Within rev-vdW-DF2, SiFI2 adsorbed on Si-terminated ZrSi2(021) (c < a < b) is found to have a net Bader charge on the adsorbate of -0.45 e, a work function change on adsorption (one adsorbate per 0.92 nm²) of -0.23 eV and a highest harmonic wavenumber of the adsorbate of 829 cm-1.